DFT results

Q: What does revTPSS give for Cu₄RbS₃ (P4/mmm) (cell parameters taken from KCu₄S₃)?
A: The calculated band gap is 0.0 eV.